{"compound": "PbZnTe2", "system": "neutral tellurium-site vacancy (V(Te)) (next to 3 Pb) in a sheet, 36-atom cell", "method": "optPBE-vdW", "remark": "doubtful", "ionization energy [eV]": 5.1}
{"compound": "In4SnTe5(100)", "space_group": "No. 139", "system": "4.4 Å film", "method": "DFT (PBEsol)", "ionization energy [eV]": 4.9}
{"compound": "ordered AlAs0.6Sb0.4(010)", "space_group": "No. 8", "system": "4.2 Å film", "method": "HSEsol", "ionization energy [eV]": 5.9}
{"compound": "Rb2RuCl5Br(100)", "space_group": "No. 107", "system": "10.6 Å film", "method": "HSEsol", "ionization energy [eV]": 7.1}
{"compound": "ordered GaTe0.5S0.5", "system": "two-dimensional structure", "method": "HSE06 hybrid DFT", "ionization energy [eV]": 6.0}
{"compound": "ZnAlAsS(11-20)", "space_group": "No. 160", "system": "7.8 Å film", "method": "r2SCAN+rVV10", "ionization energy [eV]": 6.0}
{"compound": "Ca2ZrSnS6(010)", "space_group": "No. 14", "system": "10.5 Å film", "method": "DFT (PBEsol)", "ionization energy [eV]": 6.0}
{"compound": "stannite Cu2CdSiTe4(100)", "space_group": "No. 121", "system": "15.2 Å film", "method": "DFT-LDA", "ionization energy [eV]": 5.3}
{"compound": "Sr2Ru3O8(110)", "space_group": "No. 12", "system": "5.4 Å film", "method": "HSE06 hybrid DFT", "ionization energy [eV]": 4.6}
{"compound": "ordered In0.5Al0.5Se(11-20)", "space_group": "No. 160", "system": "9.3 Å film", "method": "HISS", "ionization energy [eV]": 5.3}
{"compound": "Zn2SnO4(110)", "space_group": "No. 65", "system": "14.4 Å film", "method": "SCAN+rVV10", "ionization energy [eV]": 6.5, "lab value": "Zn2SnO4 (Fd-3m): ionisation energy 7.94 eV"}
{"compound": "Ba2ThS6", "space_group": "P42/nmc", "system": "(100) surface, 10.9 Å film", "method": "HSE06 hybrid DFT", "ionization energy [eV]": 4.9}
{"compound": "ordered PdSe0.5S1.5", "space_group": "No. 7", "system": "two-dimensional structure, 1 layer", "method": "r2SCAN meta-GGA", "ionization energy [eV]": 5.5}
{"compound": "K2CdGeSe4(100)", "space_group": "No. 121", "system": "4.0 Å film", "method": "HSE06 hybrid DFT", "ionization energy [eV]": 6.0}
{"compound": "Cs2TiF6(110)", "space_group": "No. 225", "system": "12.7 Å film", "method": "MS-PBEl", "ionization energy [eV]": 8.1}
{"compound": "Ca2Pd(10-10)", "space_group": "No. 189", "system": "6.8 Å film", "method": "DFT-LDA", "ionization energy [eV]": 1.8}
{"compound": "ordered Cd0.5Hg0.5S(110)", "space_group": "No. 122", "system": "8.3 Å film", "method": "HISS", "ionization energy [eV]": 6.7}
{"compound": "Pb2O3(001)", "space_group": "No. 62", "system": "11.7 Å film", "method": "HSE06 hybrid DFT", "remark": "doubtful: the cells may differ in a second way, such as a distortion that only some of them made, so their differences needn't come from the stated change", "ionization energy [eV]": 5.6}
{"compound": "La2Se3(0001)", "space_group": "No. 167", "system": "13.0 Å film", "method": "r2SCAN meta-GGA", "ionization energy [eV]": 6.9}
{"compound": "NaCa3Bi2H", "space_group": "Immm", "system": "(100) surface, 9.2 Å film", "method": "r2SCAN meta-GGA", "ionization energy [eV]": 2.8}
{"compound": "Ba2Se3(001)", "space_group": "No. 2", "system": "6.5 Å film", "method": "HSE06 hybrid DFT", "ionization energy [eV]": 4.4}
{"compound": "Pb2CdO2I2", "system": "N substituting for O in a sheet, 1 in 10", "method": "HISS", "ionization energy [eV]": 6.5}
{"compound": "ordered In0.2Ga0.8As(100)", "space_group": "No. 119", "system": "4.1 Å film", "method": "HISS+SOC", "ionization energy [eV]": 5.7}
{"compound": "Pb4CdS5(100)", "space_group": "No. 71", "system": "8.2 Å film", "method": "r2SCAN meta-GGA", "remark": "doubtful: the cells may differ in a second way, such as a distortion that only some of them made, so their differences needn't come from the stated change", "ionization energy [eV]": 4.9}